DFT results

The reaction Hf-O + H2 → Hf-H + H-O of one molecule with one Hf-O bond in HfAl₂O₅ with an amorphous structure (at one 2 Å bond picked as typical, with the attacked Hf bonded to 7 O, and the leaving O to 1 Al and 2 Hf at angles of 103° and 121° to the bond) was studied in r2SCAN on r2SCAN+rVV10 geometries (remark: barely checked against measurements; a learned potential made the glass; probably about 0.2 eV too low, to judge by coupled cluster on molecules; the search is unsure in glasses with a metal; the attacked bond doesn't fully break), where its E(TS) − E(free molecule) − E(empty glass) equals 2.33 eV.

Within PBE0-D3(BJ) on r2SCAN+rVV10 geometries, the reaction As-Se + NH3 → As-NH2 + H-Se of one molecule with one As-Se bond in As₂Se₃ with an amorphous structure (at one 2.42 Å bond picked as typical, with the attacked As bonded to 3 Se, and the leaving Se to 2 As at an angle of 100° to the bond) (remark: barely checked against measurements; a learned potential made the glass; probably about 0.2 eV too low, to judge by coupled cluster on molecules) is found to have an E(TS) − E(free molecule) − E(empty glass) of 1.29 eV and a barrier height from the molecule's lowest-energy configuration adjacent to the bond of 1.15 eV.

Within PBE0-D3(BJ) on r2SCAN+rVV10 geometries, the reaction Ta-O + CH3OH → Ta-OCH3 + H-O of one molecule with one Ta-O bond in Ta₂O₅ with an amorphous structure (lowest found in a search over such bonds) (remark: barely checked against measurements; a learned potential made the glass; probably about 0.2 eV too low, to judge by coupled cluster on molecules; the search is unsure in glasses with a metal; the attacked bond doesn't fully break) is found to have an E(TS) − E(free molecule) − E(empty glass) of 0.16 eV.

Within PBE0-D3(BJ) on r2SCAN+rVV10 geometries, the reaction Si-O + H2S → Si-SH + H-O of one molecule with one Si-O bond in amorphous SiOCN with 11% H (modelled as Si40O40N18C10H14) (at one 1.62 Å bond picked as typical, with the attacked Si bonded to 3 O and 1 N, and the leaving O to 2 Si at an angle of 120° to the bond) (remark: barely checked against measurements; the glass is a bond-switching model; probably about 0.2 eV too low, to judge by coupled cluster on molecules; the attacked bond doesn't fully break) is found to have an E(TS) − E(free molecule) − E(empty glass) of 2.59 eV and a barrier height from the molecule's lowest-energy configuration adjacent to the bond of 3.07 eV.

Within rev-vdW-DF2 on r2SCAN+rVV10 geometries, the reaction Ge-Ge + H2 → Ge-H + H-Ge of one molecule with one Ge-Ge bond in GeSe with an amorphous structure (mean over 3 typical bonds) (remark: barely checked against measurements; a learned potential made the glass; probably about 0.2 eV too low, to judge by coupled cluster on molecules; many such bonds gave no path; a higher saddle may lie on the way; at some sites it includes a lasting rearrangement of the glass) is found to have an E(TS) − E(free molecule) − E(empty glass) of 1.20 eV.

The etch step (*N)2(*NH)SiF + HCl(g) → (*N)(*NH)SiClF + *NH (HCl breaking the Si-N back bond (to *N)) on a-Si₃N₄ with 4.3 NH₂/nm² and 4.3 NH/nm² (at the Si that starts bonded to F at 1.61, N at 1.70, N at 1.78 and N at 1.82 Å, whose 1.78 Å bond breaks, 1.16 nm² cell) was studied in RPBE//r2SCAN+rVV10 (remark: r2SCAN+rVV10 missed its lab check on barriers; a higher saddle may lie on the way; its edge-sharing tetrahedra may be unusually reactive; one patch of a glass that a learned potential made; one site of one small amorphous model; the saddle covers only part of the step; the surface is metastable, as it has a lower form), where its transition state energy ETS referenced to the free reactants equals 0.80 eV and its Ea (reverse) equals 1.06 eV.

Within PBE0-D3(BJ) on r2SCAN+rVV10 geometries, the reaction Si-CH3 + HBr → Si-Br + CH4 of one molecule with one Si-CH3 bond in hydrogenated amorphous silicon carbide (SiC:H) with 42% H (modelled as Si40C44H60) (at one 1.88 Å bond picked for a low transition state, with the attacked Si bonded to 4 C, and the leaving C to 3 H and 1 Si at angles of 106°, 108° and 120° to the bond) (remark: barely checked against measurements; the glass is a bond-switching model; probably about 0.2 eV too low, to judge by coupled cluster on molecules) is found to have an E(TS) − E(free molecule) − E(empty glass) of 1.16 eV and a barrier height from the molecule's lowest-energy configuration adjacent to the bond of 0.77 eV.

The etch step (*Si)3SiH + Br(g) → (*Si)3Si• + HBr(g) (Br• taking H) on H/Si(111) at a coverage of one H on every top-layer Si atom (1.15 nm² cell) was studied in rev-vdW-DF2//r2SCAN+rVV10 (remark: r2SCAN+rVV10 missed its lab check on barriers; a barrierless path may exist; semilocal DFT tends to lower or remove radicals' barriers; the saddle may be that of another motion; without the halogen atom's spin-orbit coupling), where its transition state energy ETS referenced to the free reactants equals -0.87 eV.

Within r2SCAN+rVV10, the reaction Ti(NMe2)4 → Ti(NMe2)3* + NMe2* (dissociative adsorption) on unpassivated Ti(0001) surface (1.19 nm² cell) (remark: this method missed its lab check on barriers; a higher saddle may lie on the way; r2SCAN+rVV10's magnetism here may be an artefact; the saddle covers only a later part of the step) is found to have a relative energy of the transition state (zero = separated reactants) of -2.51 eV.

The reaction Si-O + H2S → Si-SH + H-O of one molecule with one Si-O bond in organosilicate glass (SiCOH) with one methyl group to three Si (modelled as Si30C10O55H30) (at one 1.63 Å bond picked for a low product, with the attacked Si bonded to 3 O and 1 C, and the leaving O to 2 Si at an angle of 151° to the bond) was studied in rev-vdW-DF2 on r2SCAN+rVV10 geometries (remark: barely checked against measurements; the glass is a bond-switching model; probably about 0.2 eV too low, to judge by coupled cluster on molecules), where its E(TS) − E(free molecule) − E(empty glass) equals 1.51 eV and its barrier height from the molecule's lowest-energy configuration adjacent to the bond equals 1.42 eV.

Within r2SCAN on r2SCAN+rVV10 geometries, the reaction Si-O + HF → Si-F + H-O of one molecule with one Si-O bond in amorphous CaMgSi2O6 (at one 1.62 Å bond picked for a low transition state, with the attacked Si bonded to 4 O, and the leaving O to 1 Si and 2 Mg at angles of 110° and 120° to the bond) (remark: barely checked against measurements; a learned potential made the glass; other bonds change too; probably about 0.2 eV too low, to judge by coupled cluster on molecules; the search is unsure in glasses with a metal; the highest of 2 saddles; the attacked bond doesn't fully break) is found to have an E(TS) − E(free molecule) − E(empty glass) of -0.29 eV.

Within PBE0-D3(BJ) on r2SCAN+rVV10 geometries, the reaction La-O + H2O → La-OH + H-O of one molecule with one La-O bond in La₂Hf₂O₇ with an amorphous structure (at one 2.5 Å bond picked for a low product, with the attacked La bonded to 7 O, and the leaving O to 2 Hf and 1 La at angles of 105° and 108° to the bond) (remark: barely checked against measurements; a learned potential made the glass; other bonds change too; probably about 0.2 eV too low, to judge by coupled cluster on molecules; the search is unsure in glasses with a metal; the attacked bond doesn't fully break; the energy may include a settling of the glass) is found to have an E(TS) − E(free molecule) − E(empty glass) of -0.15 eV.

The etch step (*Ge)3GeBr + Br(g) → (*Ge)2GeBr2 + *Ge• (Br• breaking the Ge-Ge back bond) on Ge(111):H with one H per top Ge (1.25 nm² cell) was studied in RPBE//r2SCAN+rVV10 (remark: r2SCAN+rVV10 missed its lab check on barriers; a barrierless path may exist; its electronic state is in doubt; semilocal DFT tends to lower or remove radicals' barriers; the products lie above the transition state; the saddle covers only part of the step; the saddle may be that of another motion; without the halogen atom's spin-orbit coupling), where its apparent activation barrier relative to the separated reactants equals -0.50 eV.

The reaction Si-C + CH3OH → Si-OCH3 + H-C of one molecule with one Si-C bond in OSG network (SiCOH) of composition Si₃₂C₁₆O₄₈H₃₂ whose bridging units are 25% CH₂ (at one 1.85 Å bond picked as typical, with the attacked Si bonded to 2 O and 2 C, and the leaving C to 2 H and 2 Si at angles of 109°, 109° and 110° to the bond) was studied in r2SCAN on r2SCAN+rVV10 geometries (remark: barely checked against measurements; the glass is a bond-switching model; probably about 0.2 eV too low, to judge by coupled cluster on molecules), where its E(TS) − E(free molecule) − E(empty glass) equals 2.17 eV and its barrier height from the molecule's lowest-energy configuration adjacent to the bond equals 2.00 eV.

The reaction B-N + CH3OH → B-OCH3 + H-N of one molecule with one B-N bond in amorphous SiBCN (hydrogen content 8 at.%, cell composition Si₂₈B₂₄N₅₄C₈H₁₀) (at one 1.45 Å bond picked for a low transition state, with the attacked B bonded to 3 N, and the leaving N to 1 H and 2 B at angles of 104° and 118° to the bond) was studied in r2SCAN+rVV10 (remark: barely checked against measurements; the glass is a bond-switching model; this glass's gap and easiest reactions may be those of defects; probably about 0.2 eV too low, to judge by coupled cluster on molecules; the attacked bond doesn't fully break), where its E(TS) − E(free molecule) − E(empty glass) equals -0.73 eV.

The reaction Si-H + HCl → Si-Cl + H2 of one molecule with one Si-H bond in hydrogenated amorphous silicon carbonitride (a-SiCN:H, 21 at.% H, Si₄₆N₃₂C₂₆H₂₈ cell) (at one 1.5 Å bond picked as typical, with the attacked Si bonded to H at 1.50, C at 1.82, C at 1.84 and C at 1.88 Å, and the leaving H to 1 Si) was studied in PBE0-D3(BJ) on r2SCAN+rVV10 geometries (remark: barely checked against measurements; the glass is a bond-switching model; other bonds change too; this glass's gap and easiest reactions may be those of defects; probably about 0.2 eV too low, to judge by coupled cluster on molecules), where its E(TS) − E(free molecule) − E(empty glass) equals 1.26 eV and its barrier height from the molecule's lowest-energy configuration adjacent to the bond equals 0.61 eV.

Within r2SCAN+rVV10, the reaction Si-O + H2 → Si-H + H-O of one molecule with one Si-O bond in amorphous SiO2 of ordinary density, built by bond switching (at one 1.62 Å bond picked as typical, with the attacked Si bonded to 4 O, and the leaving O to 2 Si at an angle of 127° to the bond) (remark: barely checked against measurements; the glass is a bond-switching model; probably about 0.2 eV too low, to judge by coupled cluster on molecules) is found to have an E(TS) − E(free molecule) − E(empty glass) of 2.66 eV and a barrier height from the molecule's lowest-energy configuration adjacent to the bond of 2.68 eV.

Within PBE0-D3(BJ) on r2SCAN+rVV10 geometries, the reaction Y-O + NH3 → Y-NH2 + H-O of one molecule with one Y-O bond in Y₂O₃ with an amorphous structure (mean over 3 typical bonds) (remark: barely checked against measurements; a learned potential made the glass; probably about 0.2 eV too low, to judge by coupled cluster on molecules; the search is unsure in glasses with a metal; many such bonds gave no path; at some sites the attacked bond doesn't fully break; at some sites it includes a lasting rearrangement of the glass) is found to have an E(TS) − E(free molecule) − E(empty glass) of 1.54 eV.

Within r2SCAN on r2SCAN+rVV10 geometries, the reaction Se-Se + H2 → Se-H + H-Se of one molecule with one Se-Se bond in GeSe₂ with an amorphous structure (at one 2.34 Å bond picked as typical, with the attacked Se bonded to 1 Se and 1 Ge, and the leaving Se to 1 Se and 1 Ge at an angle of 102° to the bond) (remark: barely checked against measurements; a learned potential made the glass; other bonds change too; probably about 0.2 eV too low, to judge by coupled cluster on molecules) is found to have an E(TS) − E(free molecule) − E(empty glass) of 2.03 eV and a barrier height from the molecule's lowest-energy configuration adjacent to the bond of 1.83 eV.

The reaction Si-O + NH3 → Si-NH2 + H-O of one molecule with one Si-O bond in Hf₂Si₂O₅N₂ with an amorphous structure (at one 1.65 Å bond picked as typical, with the attacked Si bonded to 2 O and 2 N, and the leaving O to 1 Si and 2 Hf at angles of 85° and 133° to the bond) was studied in r2SCAN+rVV10 (remark: barely checked against measurements; a learned potential made the glass; other bonds change too; probably about 0.2 eV too low, to judge by coupled cluster on molecules; the search is unsure in glasses with a metal; the highest of 2 saddles; includes a lasting rearrangement of the glass; a higher saddle may lie on the way), where its E(TS) − E(free molecule) − E(empty glass) equals 2.96 eV.

Within r2SCAN+rVV10, the reaction W-O + H2S → W-SH + H-O of one molecule with one W-O bond in WO₃ with an amorphous structure (mean over 3 typical bonds) (remark: barely checked against measurements; a learned potential made the glass; its cells are open ones, with large voids; probably about 0.2 eV too low, to judge by coupled cluster on molecules; the search is unsure in glasses with a metal; at some sites the attacked bond doesn't fully break; at some sites a higher saddle may lie on the way) is found to have an E(TS) − E(free molecule) − E(empty glass) of 0.57 eV.

The reaction AlCl3 → AlCl2* + Cl* (dissociative adsorption) on bare TiN(100) surface (1.16 nm² cell) was studied in r2SCAN+rVV10 (remark: this method missed its lab check on barriers), where its relative energy of the transition state (zero = separated reactants) equals -1.82 eV and its energy barrier of the reverse step equals 0.39 eV.

Within rev-vdW-DF2 on r2SCAN+rVV10 geometries, the reaction Zr-O + HBr → Zr-Br + H-O of one molecule with one Zr-O bond in amorphous ZrO2 (lowest found in a search over such bonds) (remark: barely checked against measurements; a learned potential made the glass; probably about 0.2 eV too low, to judge by coupled cluster on molecules; the search is unsure in glasses with a metal; the molecule may have easier ways to react) is found to have an E(TS) − E(free molecule) − E(empty glass) of 1.27 eV.

The reaction Si-O + H2 → Si-H + H-O of one molecule with one Si-O bond in Si₄O₅N₂ with an amorphous structure (lowest found in a search over such bonds) was studied in PBE0-D3(BJ) on r2SCAN+rVV10 geometries (remark: barely checked against measurements; a learned potential made the glass; probably about 0.2 eV too low, to judge by coupled cluster on molecules), where its E(TS) − E(free molecule) − E(empty glass) equals 1.28 eV.

Within rev-vdW-DF2 on r2SCAN+rVV10 geometries, the reaction Si-F + H2S → Si-SH + HF of one molecule with one Si-F bond in 7 at.% F-doped silica glass (SiOF) modeled as Si₃₆F₈O₆₈ (lowest found in a search over such bonds) (remark: barely checked against measurements; the glass is a bond-switching model; probably about 0.2 eV too low, to judge by coupled cluster on molecules) is found to have an E(TS) − E(free molecule) − E(empty glass) of 1.29 eV.

Within ωB97M-V//r2SCAN+rVV10, the reaction NH3(g) → NH2* + H* (dissociative adsorption; NH2 goes to the B atom and H to the N atom) at two bonded surface atoms (bare B and bare N) on clean GaN(101̄0) surface (1.32 nm² cell) (remark: r2SCAN+rVV10 missed its lab check on barriers; a higher saddle may lie on the way) is found to have a relative energy of the transition state (zero = separated reactants) of 0.17 eV and an energy barrier of the reverse step of 1.40 eV.

The reaction B-O + H2S → B-SH + H-O of one molecule with one B-O bond in borophosphosilicate glass with a 3:2:14 molar ratio of boron to phosphorus to silicon (model composition Si₂₈B₆P₄O₇₅) (at one 1.36 Å bond picked for a low product, with the attacked B bonded to 3 O, and the leaving O to 1 B and 1 Si at an angle of 149° to the bond) was studied in rev-vdW-DF2 on r2SCAN+rVV10 geometries (remark: barely checked against measurements; the glass is a bond-switching model; probably about 0.2 eV too low, to judge by coupled cluster on molecules), where its E(TS) − E(free molecule) − E(empty glass) equals 1.40 eV and its barrier height from the molecule's lowest-energy configuration adjacent to the bond equals 1.67 eV.

Within PBE0-D3(BJ) on r2SCAN+rVV10 geometries, the reaction Nb-O + NH3 → Nb-NH2 + H-O of one molecule with one Nb-O bond in amorphous Nb2O5 (lowest found in a search over such bonds) (remark: barely checked against measurements; a learned potential made the glass; probably about 0.2 eV too low, to judge by coupled cluster on molecules; the search is unsure in glasses with a metal) is found to have an E(TS) − E(free molecule) − E(empty glass) of -0.19 eV.

Within r2SCAN+rVV10, the reaction Si-O + CH3OH → Si-OCH3 + H-O of one molecule with one Si-O bond in porous OSG low-k dielectric (SiCOH) with Si:CH3 = 3:2 (represented by Si₂₇C₁₈O₄₅H₅₄) (mean over 3 typical bonds) (remark: barely checked against measurements; the glass is a bond-switching model; probably about 0.2 eV too low, to judge by coupled cluster on molecules) is found to have an E(TS) − E(free molecule) − E(empty glass) of 1.32 eV and a barrier height from the molecule's lowest-energy configuration adjacent to the bond of 1.77 eV.

Within RPBE//r2SCAN+rVV10, the reaction Al(CH3)3(g) → Al(CH3)2* + CH3* (dissociative adsorption; Al(CH3)2 goes to the In rest atom and CH3 to the In adatom) at an adatom and the nearest rest atom (bare In and bare In) on InN(0001)-(2×2)-In_ad, clean surface (1.30 nm² cell) (remark: r2SCAN+rVV10 missed its lab check on barriers; its electronic state is in doubt) is found to have a relative energy of the transition state (zero = separated reactants) of 0.27 eV.

Within PBE0-D3(BJ) on r2SCAN+rVV10 geometries, the reaction Ti-O + H2S → Ti-SH + H-O of one molecule with one Ti-O bond in amorphous TiO2 (at one 2.08 Å bond picked for a low transition state and for a low product, with the attacked Ti bonded to 5 O, and the leaving O to 2 Ti at an angle of 143° to the bond) (remark: barely checked against measurements; a learned potential made the glass; other bonds change too; probably about 0.2 eV too low, to judge by coupled cluster on molecules; the search is unsure in glasses with a metal; the attacked bond doesn't fully break; includes a lasting rearrangement of the glass) is found to have an E(TS) − E(free molecule) − E(empty glass) of 0.61 eV.

Within r2SCAN+rVV10, the reaction O-H* + TiCl4 → O-TiCl3* + HCl (first ligand exchange) on hydroxylated h-La₂O₃(0001) with 10.0 OH/nm² (1.20 nm² cell) (remark: this method missed its lab check on barriers; the products lie above the transition state; the saddle covers only part of the step) is found to have a relative energy of the transition state (zero = separated reactants) of -2.70 eV.